{"formula": "3R-tungsten(IV) selenide", "case": "(0001) in-plane biaxial strain of +1%, no out-of-plane cell relaxation", "xc": "r2SCAN+D3(BJ)", "elastic strain energy [meV atom⁻¹]": 2.977, "average in-plane stress (tensile positive) [GPa]": 2.366}